GaInS2 in R3m | DFT-r2SCAN | mean electron mass 0.39 m_e
ScGa4AlN6 in P3m1 | DFT-r2SCAN | mean electron mass 0.25 m_e
Li2CdI4 in Cmmm | DFT (LDA) | mean electron mass 0.42 m_e
SrCu2SiS4 in I-42m | HISS | mean electron mass 0.47 m_e
ordered Mg0.375Zn0.625S0.875Se0.125 in P3m1 | DFT-PBEsol | mean electron mass 0.19 m_e
ordered LaCN2I0.5Br0.5 in Pm | DFT-PBEsol | mean electron mass 1.55 m_e
Rb2AgF3 in Immm | r2SCAN+SOC | mean electron mass 0.55 m_e
MgSiP2O8 in C2/m | MGGAC | mean electron mass 0.47 m_e
Na2CaSnBr6 in R3 | DFT-r2SCAN | mean electron mass 1.29 m_e
BeZnTe2 in Pmn21 | r2SCAN+D3(BJ)-ATM | mean electron mass 0.39 m_e
TiSi3C4 in P3m1 | GLLB-SC | mean electron mass 1.09 m_e
AuAlS2 in R-3m | PBEsol+D3(BJ) | mean electron mass 0.30 m_e
MgCd2Zn5O8 in P3m1 | AK13 | mean electron mass 0.32 m_e
Ag3LuBr6 in R3 | DFT-PBEsol | mean electron mass 0.24 m_e
Rb2PdH2 in I4/mmm | DFT-PBEsol | mean electron mass 0.32 m_e
Sr3As2 in P-3m1 | DFT-r2SCAN (remark: doubtful: it relaxed to a cell whose proportions differ from the given one's by over 8%) | mean electron mass 0.66 m_e